Simulation summary

| Compound | Space group | Case | Theory | Remark | Result |
|---|---|---|---|---|---|
| CsHBr2 | I4/mcm | - | SCAN | - | directional harmonic mean hole mass ⟨1/mh*⟩⁻¹ 1.247 mₑ |
| rhombohedral Ca₃GeN₃ | R-3, no. 148 | - | mBJ | - | directional harmonic mean hole mass ⟨1/mh*⟩⁻¹ 1.328 mₑ |
| monoclinic Tl₂InN₃O₆ | C2, no. 5 | - | DFT-PBEsol | - | directional harmonic mean hole mass ⟨1/mh*⟩⁻¹ 1.230 mₑ; shear modulus (VRH average) 8.92 GPa; Hill-averaged Young's modulus 23.82 GPa; Γ-point frequency of the computational cell's topmost phonon branch 1299 cm⁻¹; Poisson's ratio (Voigt–Reuss–Hill average) 0.335; vL (polycrystal) 2.476 km/s |
| tetragonal YNbSe₄ | I4₁/a, no. 88 | - | DFT (LDA) | doubtful: the gap is so narrow that the bands may be inverted | directional harmonic mean hole mass ⟨1/mh*⟩⁻¹ 0.634 mₑ |
| rhombohedral HfZr₂S₃Se₃ | R3, no. 146 | 2D slab, 3 ML | r²SCAN+D3(BJ) | - | directional harmonic mean hole mass ⟨1/mh*⟩⁻¹ 0.239 mₑ |
| tetragonal Ra₂MgF₆ | I4/mmm, no. 139 | - | HSE12 | doubtful | directional harmonic mean hole mass ⟨1/mh*⟩⁻¹ 3.046 mₑ |
| monoclinic ScSbSeTe₂ | C2/m, no. 12 | - | DFT (LDA) | - | directional harmonic mean hole mass ⟨1/mh*⟩⁻¹ 0.398 mₑ |
| hexagonal NiO₂ | P6₃mc, no. 186 | - | optPBE-vdW | - | directional harmonic mean hole mass ⟨1/mh*⟩⁻¹ 3.892 mₑ |